First-principles data

Q: What does PET-OMAD-S (machine-learned potential) give for A15 Nb3Pt?
A: The formation energy per atom is -0.43 eV per atom.